[MACE-MPA-0 (machine-learned potential)] Ti3W3Ge2Si (P-62m): Voigt–Reuss–Hill shear modulus = 90.37 GPa, polycrystalline Young's modulus (Hill) = 236.2 GPa, stiffness matrix element C11 = 316.1 GPa, stiffness matrix element C12 = 152.7 GPa, stiffness matrix element C13 = 145.9 GPa, stiffness matrix element C33 = 310.6 GPa
[PBEsol] Sn3PbS3Se (Cm, #8): Voigt–Reuss–Hill shear modulus = 31.13 GPa, polycrystalline Young's modulus (Hill) = 78.49 GPa, largest normal-mode wavenumber at the simulation cell's Brillouin-zone center = 211.4 cm-1, Poisson's ratio (Voigt–Reuss–Hill average) = 0.261, longitudinal sound speed in the polycrystalline material = 3.943 km s⁻¹, transverse acoustic velocity vT in polycrystalline form = 2.244 km s⁻¹
[MACE-MPA-0 (machine-learned potential)] ZrVC2 (P63/mmc) (remark: doubtful: it relaxed to a cell whose proportions differ from the given one's by over 8%): Voigt–Reuss–Hill shear modulus = 151.8 GPa, polycrystalline Young's modulus (Hill) = 386.3 GPa, stiffness matrix element C11 = 485.3 GPa, stiffness matrix element C12 = 185.2 GPa, stiffness matrix element C13 = 198.2 GPa, stiffness matrix element C33 = 414.1 GPa
[MACE-MPA-0 (machine-learned potential)] CuZrP2 (P4/nmm, #129): Voigt–Reuss–Hill shear modulus = 59.00 GPa, polycrystalline Young's modulus (Hill) = 155.3 GPa, stiffness matrix element C11 = 241.5 GPa, stiffness matrix element C12 = 99.61 GPa, stiffness matrix element C13 = 97.55 GPa, stiffness matrix element C33 = 202.0 GPa
[PET-MAD-S 1.6 (machine-learned potential)] InB2P2Sb (P3m1, #156): Voigt–Reuss–Hill shear modulus = 57.09 GPa, polycrystalline Young's modulus (Hill) = 141.5 GPa, stiffness matrix element C11 = 158.7 GPa, stiffness matrix element C12 = 42.87 GPa, stiffness matrix element C13 = 48.34 GPa, stiffness matrix element C33 = 232.3 GPa
[PET-OMat-S+D3(BJ) (machine-learned potential)] InAl2SeS2 (C2/m): Voigt–Reuss–Hill shear modulus = 14.90 GPa, polycrystalline Young's modulus (Hill) = 37.24 GPa, largest normal-mode wavenumber at the simulation cell's Brillouin-zone center = 469.3 cm-1, energy relative to the composition-weighted average of InAl2S3 and InAl2Se3 in their C2/m forms = -6.830 meV/atom, Poisson's ratio (Voigt–Reuss–Hill average) = 0.250
[PBEsol] BaScTe2F (P4/mmm, #123): Voigt–Reuss–Hill shear modulus = 32.62 GPa, polycrystalline Young's modulus (Hill) = 81.68 GPa, stiffness matrix element C11 = 110.0 GPa, stiffness matrix element C12 = 29.63 GPa, stiffness matrix element C13 = 20.54 GPa, stiffness matrix element C33 = 132.8 GPa
[PET-OMAD-S (machine-learned potential)] SrSi2-type BaSi2: Voigt–Reuss–Hill shear modulus = 33.25 GPa, polycrystalline Young's modulus (Hill) = 81.97 GPa, stiffness matrix element C11 = 86.69 GPa, stiffness matrix element C12 = 33.34 GPa, stiffness matrix element C44 = 38.52 GPa, Poisson's ratio (Voigt–Reuss–Hill average) = 0.233
[MACE-MPA-0 (machine-learned potential)] AlNO4 (I-4): Voigt–Reuss–Hill shear modulus = 32.04 GPa, polycrystalline Young's modulus (Hill) = 82.65 GPa, stiffness matrix element C11 = 121.2 GPa, stiffness matrix element C12 = 12.78 GPa, stiffness matrix element C13 = 55.76 GPa, stiffness matrix element C33 = 105.0 GPa
[SevenNet-l3i5 (machine-learned potential)] TaIrNiZn (I-4m2, #119): Voigt–Reuss–Hill shear modulus = 45.25 GPa, polycrystalline Young's modulus (Hill) = 126.4 GPa, stiffness matrix element C11 = 228.4 GPa, stiffness matrix element C12 = 166.1 GPa, stiffness matrix element C13 = 205.5 GPa, stiffness matrix element C33 = 293.9 GPa
[MACE-MPA-0 (machine-learned potential)] CuAgCdGeS2Te2 (P1, #1): Voigt–Reuss–Hill shear modulus = 14.23 GPa, polycrystalline Young's modulus (Hill) = 38.54 GPa, largest normal-mode wavenumber at the simulation cell's Brillouin-zone center = 290.6 cm-1, energy relative to the composition-weighted average of Cu2CdGeS2Te2 and Ag2CdGeS2Te2 in their C2 forms = -1.336 meV/atom, Poisson's ratio (Voigt–Reuss–Hill average) = 0.354, longitudinal sound speed in the polycrystalline material = 3.443 km s⁻¹
[PET-OMat-S (machine-learned potential)] BeZnS2 (P-4m2, #115): Voigt–Reuss–Hill shear modulus = 45.45 GPa, polycrystalline Young's modulus (Hill) = 114.6 GPa, stiffness matrix element C11 = 146.7 GPa, stiffness matrix element C12 = 30.16 GPa, stiffness matrix element C13 = 60.01 GPa, stiffness matrix element C33 = 125.1 GPa
[PBEsol+D3(BJ)+SOC] InGaAl2P2Sb2 (P2): Voigt–Reuss–Hill shear modulus = 32.60 GPa, polycrystalline Young's modulus (Hill) = 84.19 GPa, largest normal-mode wavenumber at the simulation cell's Brillouin-zone center = 394.7 cm-1, energy relative to the composition-weighted average of InAlPSb and GaAlPSb in their P2221 forms = 5.422 meV/atom, Poisson's ratio (Voigt–Reuss–Hill average) = 0.291, theoretical Vickers hardness (Hv, empirical model) = 4.922 GPa
[SevenNet-l3i5 (machine-learned potential)] In2GaAl2Sb5 (I-4m2, #119): Voigt–Reuss–Hill shear modulus = 15.08 GPa, polycrystalline Young's modulus (Hill) = 39.89 GPa, stiffness matrix element C11 = 62.18 GPa, stiffness matrix element C12 = 22.28 GPa, stiffness matrix element C13 = 29.31 GPa, stiffness matrix element C33 = 51.12 GPa
[PET-OMat-S (machine-learned potential)] Zr2Co (I4/mmm, #139): Voigt–Reuss–Hill shear modulus = 36.45 GPa, polycrystalline Young's modulus (Hill) = 98.51 GPa, stiffness matrix element C11 = 189.2 GPa, stiffness matrix element C12 = 74.25 GPa, stiffness matrix element C13 = 82.39 GPa, stiffness matrix element C33 = 143.0 GPa
[PBEsol] K2CaCdBi2 (P-4m2, #115): Voigt–Reuss–Hill shear modulus = 12.01 GPa, polycrystalline Young's modulus (Hill) = 30.23 GPa, stiffness matrix element C11 = 44.13 GPa, stiffness matrix element C12 = 9.21 GPa, stiffness matrix element C13 = 12.34 GPa
[MACE-MPA-0 (machine-learned potential)] Ni2GaGe (P63/mmc, #194): Voigt–Reuss–Hill shear modulus = 32.45 GPa, polycrystalline Young's modulus (Hill) = 89.82 GPa, stiffness matrix element C11 = 203.6 GPa, stiffness matrix element C12 = 82.01 GPa, stiffness matrix element C13 = 91.90 GPa, stiffness matrix element C33 = 227.2 GPa
[HSEsol] MgMn2P2 (P-3m1, #164) (remark: doubtful): Voigt–Reuss–Hill shear modulus = 29.26 GPa, polycrystalline Young's modulus (Hill) = 77.08 GPa, stiffness matrix element C11 = 120.7 GPa, stiffness matrix element C12 = 62.59 GPa, stiffness matrix element C13 = 40.04 GPa, stiffness matrix element C33 = 110.7 GPa
[PET-OMAD-S (machine-learned potential)] Mg2CdZnTe4 (P-4m2, #115): Voigt–Reuss–Hill shear modulus = 13.99 GPa, polycrystalline Young's modulus (Hill) = 37.47 GPa, stiffness matrix element C11 = 61.40 GPa, stiffness matrix element C12 = 21.20 GPa, stiffness matrix element C13 = 32.96 GPa, stiffness matrix element C33 = 51.64 GPa
[SevenNet-l3i5 (machine-learned potential)] AlGe2Sb (I-42d, #122): Voigt–Reuss–Hill shear modulus = 14.91 GPa, polycrystalline Young's modulus (Hill) = 41.31 GPa, stiffness matrix element C11 = 79.01 GPa, stiffness matrix element C12 = 51.99 GPa, stiffness matrix element C13 = 50.70 GPa, stiffness matrix element C33 = 77.06 GPa
[PBEsol] In2GaAsSb2 (Imm2, #44): Voigt–Reuss–Hill shear modulus = 24.65 GPa, polycrystalline Young's modulus (Hill) = 63.27 GPa, Poisson's ratio (Voigt–Reuss–Hill average) = 0.283, theoretical Vickers hardness (Hv, empirical model) = 3.722 GPa, longitudinal sound speed in the polycrystalline material = 3.800 km s⁻¹, transverse acoustic velocity vT in polycrystalline form = 2.090 km s⁻¹
[PBEsol] WSi3O8 (Immm): Voigt–Reuss–Hill shear modulus = 170.3 GPa, polycrystalline Young's modulus (Hill) = 425.6 GPa, Poisson's ratio (Voigt–Reuss–Hill average) = 0.250, longitudinal sound speed in the polycrystalline material = 9.023 km s⁻¹, transverse acoustic velocity vT in polycrystalline form = 5.211 km s⁻¹, θD^el = 836.1 K
[MACE-MPA-0 (machine-learned potential)] CrAuSe4 (P2/m): Voigt–Reuss–Hill shear modulus = 22.53 GPa, polycrystalline Young's modulus (Hill) = 57.06 GPa, Poisson's ratio (Voigt–Reuss–Hill average) = 0.266, longitudinal sound speed in the polycrystalline material = 3.268 km s⁻¹, transverse acoustic velocity vT in polycrystalline form = 1.845 km s⁻¹, θD^el = 212.9 K
[PET-MAD-S 1.6+D3(BJ) (machine-learned potential)] Al2BP2As (P3m1, #156): Voigt–Reuss–Hill shear modulus = 60.82 GPa, polycrystalline Young's modulus (Hill) = 150.3 GPa, stiffness matrix element C11 = 174.7 GPa, stiffness matrix element C12 = 50.91 GPa, stiffness matrix element C13 = 44.85 GPa, stiffness matrix element C33 = 226.7 GPa
[MACE-MPA-0 (machine-learned potential)] ScGaAl2N4 (P-42m, #111): Voigt–Reuss–Hill shear modulus = 84.42 GPa, polycrystalline Young's modulus (Hill) = 218.0 GPa, stiffness matrix element C11 = 230.0 GPa, stiffness matrix element C12 = 142.2 GPa, stiffness matrix element C13 = 140.6 GPa, stiffness matrix element C33 = 260.9 GPa
[PET-MAD-S 1.6 (machine-learned potential)] NaSrAlF6 (P312, #149): Voigt–Reuss–Hill shear modulus = 27.71 GPa, polycrystalline Young's modulus (Hill) = 72.38 GPa, stiffness matrix element C11 = 102.0 GPa, stiffness matrix element C12 = 53.03 GPa, stiffness matrix element C13 = 44.94 GPa, stiffness matrix element C33 = 77.83 GPa
[PET-OMAD-S (machine-learned potential)] MgHg2ZnTe4 (R3m): Voigt–Reuss–Hill shear modulus = 12.13 GPa, polycrystalline Young's modulus (Hill) = 33.11 GPa, stiffness matrix element C11 = 60.92 GPa, stiffness matrix element C12 = 33.48 GPa, stiffness matrix element C13 = 27.41 GPa, stiffness matrix element C33 = 68.05 GPa
[PET-OMat-S (machine-learned potential)] AgTaNb2W4 (C2/m, #12): Voigt–Reuss–Hill shear modulus = 72.54 GPa, polycrystalline Young's modulus (Hill) = 196.2 GPa, Poisson's ratio (Voigt–Reuss–Hill average) = 0.352, longitudinal sound speed in the polycrystalline material = 4.645 km s⁻¹, transverse acoustic velocity vT in polycrystalline form = 2.217 km s⁻¹, θD^el = 288.6 K
[PBEsol] LiBiTe2 (R-3m, #166): Voigt–Reuss–Hill shear modulus = 20.73 GPa, polycrystalline Young's modulus (Hill) = 51.84 GPa, stiffness matrix element C11 = 66.97 GPa, stiffness matrix element C12 = 20.23 GPa, stiffness matrix element C13 = 22.13 GPa
[MACE-MPA-0 (machine-learned potential)] CaIr2O6 (P-31m): Voigt–Reuss–Hill shear modulus = 31.22 GPa, polycrystalline Young's modulus (Hill) = 83.91 GPa, stiffness matrix element C11 = 167.2 GPa, stiffness matrix element C12 = 97.87 GPa, stiffness matrix element C13 = 59.77 GPa, stiffness matrix element C33 = 94.28 GPa
[PET-MAD-S 1.6 (machine-learned potential)] Pb4CdSnS6 (P-3m1, #164): Voigt–Reuss–Hill shear modulus = 23.72 GPa, polycrystalline Young's modulus (Hill) = 62.70 GPa, stiffness matrix element C11 = 84.00 GPa, stiffness matrix element C12 = 44.46 GPa, stiffness matrix element C13 = 46.42 GPa, stiffness matrix element C33 = 85.09 GPa
[PBEsol] Ba3SiSe2S2O (Cm, #8): Voigt–Reuss–Hill shear modulus = 16.56 GPa, polycrystalline Young's modulus (Hill) = 43.32 GPa, largest normal-mode wavenumber at the simulation cell's Brillouin-zone center = 849.1 cm-1, energy relative to the composition-weighted average of Ba3SiS4O and Ba3SiSe4O in their R3m forms = -4.196 meV/atom, Poisson's ratio (Voigt–Reuss–Hill average) = 0.308, longitudinal sound speed in the polycrystalline material = 3.670 km s⁻¹